DFT results

1. Ce4MoO10 in R-3m: DFT-HSE06 theoretical smallest valence-to-conduction band separation at the same k-point 1.56 eV